DFT results

At the PBEsol level, diffusion of S along the Σ9 (221)[1-10] symmetric tilt grain boundary of fcc Rh (remark: the same calculation in r2SCAN missed its lab check) shows a S_Rh–V_Rh pair migration barrier along [1-10] of 0.91 eV, a S_Rh–V_Rh pair migration barrier along [11-4] of 1.57 eV and a sulfur interstitial or interstitialcy migration barrier in the [1-10] direction of 0.77 eV.